Computed values

crystal	space group	case	experiment	method	remark	result
Ni2Ge(0001) surface	P6_3/mmc, hexagonal	terminated by a half layer of Ni, with NiGe beneath	-	r2SCAN	-	work function φ 4.44 eV
MgGa2GeN4	I-42m, tetragonal	C_N	-	r²SCAN with HSE06 band edges	-	(0/+1) charge transition level above the VBM 0.20 eV; (0/+1) charge transition level below the CBM 3.22 eV; (-1/0) charge transition level above the VBM 1.81 eV; (-1/0) charge transition level below the CBM 1.61 eV
HfV2O7	Pa-3	Co on Hf's site	-	r²SCAN with HSE06 band edges	further charges may be stable	zero-phonon line for electron capture in charge state +2 3.53 eV; relaxation energy E_rel (electron capture, initial charge +2) 0.32 eV; photoluminescence peak energy for radiative recombination of a conduction-band electron with the defect in charge state +2 3.21 eV; 300 K emission peak width (FWHM) for capture of a CBM electron by the +2 charge state 0.30 eV
Ag2SiSe3	P2_1/c, monoclinic	Si_Se, 4e site at (0.34, 0.18, 0.02), most favorable growth conditions for the defect	-	r²SCAN with HSE06 band edges	-	charge-state -2 formation energy (EF at the VB maximum) 4.72 eV
MgMnRh4Ga2	P4/mmm	(101) surface, ending in MgMn over 2 Rh	-	r2SCAN	-	work function φ 3.61 eV
FeGe2(110) surface	Fm-3m, cubic	FeGe2-terminated, with FeGe2 beneath	-	r2SCAN	-	surface energy 0.80 J m⁻²
BaLuCuFeO5	P4mm	(103) surface, ending in O over Cu, half a plane of O and LuO and, on the other side, ending in half a plane of O over Ba, O and Fe	-	r²SCAN+U	-	mean E_surf 1.03 J m⁻²; mean direction-averaged surface stress (tensile positive) 1.2 N/m
C24H18CuN2O8	P-1	(101) surface, ending in OH (out of OH2) over C2OH (out of C3OH), C5O2H3 (out of C5O2NH4) and Cu, from the bulk band edges	-	r²SCAN+rVV10	-	ionization potential 5.81 eV
CsCuS4	P212121	S vacancy, site 4a at 0.18 0.9 0.1	-	r²SCAN+rVV10 with HSE06 band edges	further charges may be stable	(-1/0) charge transition level above the VBM 1.76 eV; (-1/0) charge transition level below the CBM 1.08 eV; (-2/-1) charge transition level above the VBM 2.12 eV; (-2/-1) charge transition level below the CBM 0.72 eV
La2NiPd3Ga2	P3m1	(10-10) surface, ending in LaPd2 over LaNiPd	-	r2SCAN	-	work function φ 3.24 eV
B2 YMg	Pm-3m, cubic	Vac_Mg (q = 0), at the Mg-rich extreme	-	r2SCAN	-	defect formation energy (no ionic relaxation) 1.67 eV
Ba3In2O6	I4/mmm, tetragonal	Ba_In	-	r²SCAN with HSE06 band edges	further charges may be stable	(-1/+1) charge transition level above the VBM 0.69 eV; (-1/+1) charge transition level below the CBM 1.40 eV
orthorhombic Sr2Ge(001) surface	-	Sr-terminated, with Ge beneath	-	r2SCAN	-	surface energy 0.57 J m⁻²
SnO	Cmce	(110) surface, ending in O over Sn, pattern: 2 of 2 that end so, from the bulk band edges	SnO (P4/nmm): electron affinity 3.8 eV (printed film about 4 nm thick, UPS)	HSE06	-	electron affinity (EA) 3.23 eV
Nb2CrB2(110) surface	P4/mbm, tetragonal	Nb-terminated, with 2 Cr beneath	-	r2SCAN	-	work function φ 4.24 eV
CaMgGe2O6(010) surface	C2/c, monoclinic	terminated by 2 O, with Ca beneath, from the bulk band edges	-	r2SCAN	-	electron affinity (EA) 3.61 eV